First-principles data

In2ZrF6 in P-3m1, No. 164 (-3.6% (0001) biaxial strain) was studied in r2SCAN+rVV10, where its strain normal to the (0001) plane equals 3.696 %.